{"formula": "Zn2MgTe3 (010) surface", "sg": "Imm2", "xc": "r2SCAN", "ionization energy [eV]": 5.77}
{"formula": "Gd2SiO5", "sg": "P21/c", "case": "(100) surface", "xc": "r2SCAN", "ionization energy [eV]": 5.57}